Formula & Symmetry & System & Theory & Remark & E$_{surf}$ [J/m^2] \\
\hline
La3Mg3Ni2Au & P-6 & (20-21) surface, no spin & r2SCAN meta-GGA & - & 0.97 \\
Sn$_{3}$Th$_{4}$(110) & I$\bar{4}$3d & - & GGA-PBE & - & 1.17 \\
SrInSiH & P-3m1 & (01-12) surface & r2SCAN+rVV10 & may be polar & 0.85 \\
Heusler AlZrPd$_{2}$(110) & Fm$\bar{3}$m & - & r2SCAN meta-GGA & - & 1.50 \\
hexagonal Laves phase Os$_{2}$Zr(10$\bar{1}$0) & - & - & GGA-PBE & - & 2.75 \\
Pa$_{2}$La$_{2}$KAs$_{5}$(0001) & R$\bar{3}$m & - & GGA-PBE & - & 0.43 \\
ordered PtCd$_{0.5}$Zn$_{0.5}$(103) & P4/mmm & - & GGA-PBE & - & 1.22 \\
Ir$_{2}$BaP$_{2}$(001) & I4/mmm & - & r2SCAN meta-GGA & - & 0.67 \\
InPdCl$_{7}$(110) & C2/m & - & r2SCAN+rVV10 & - & 0.22 \\
ordered W$_{0.25}$Mo$_{1.75}$N$_{3}$(0001) & P1 & - & r2SCAN meta-GGA & - & 2.35 \\
Pb$_{3}$Pt$_{2}$(0001) & P$\bar{3}$m1 & - & r2SCAN+rVV10 & - & 0.49 \\
PtCa(111) & Pm$\bar{3}$m & - & r2SCAN meta-GGA & - & 0.95 \\